Calculated properties

Within hybrid DFT (HSE06), the point defect In_Al in GaAl7N8 [Cm] (an ordered alloy, on the 2a site with 4 N neighbours at a mean 1.90 Å) is found to have a d_min(In–N), q = 0 of 2.09 Å and an off-centre displacement of the In atom at charge 0 of 0.01 Å.
The point defect In_Sc in ScAl7N8 [Cm] (an ordered alloy) was studied in DFT (r2SCAN), where its d_min(In–N), q = 0 equals 2.08 Å and its off-centre displacement of the In atom at charge 0 equals 0.05 Å.
Within DD-RSH-CAM, the point defect In_Ta in anosovite-type tantalum(V) nitride (on the 8f site with 6 N neighbours at a mean 2.09 Å) (remark: this charge state isn't settled) is found to have a d_min(In–N), q = +4 of 2.04 Å, an off-centre displacement of the In atom at charge +4 of 0.23 Å, a d_min(In–N), q = -2 of 2.07 Å and an off-centre displacement of the In atom at charge -2 of 0.09 Å.